First-principles data

PBE0@PBE run on trigonal Y3GaN4 (P3m1, trigonal), at 8 GPa finished: calculated band gap = 2.33 eV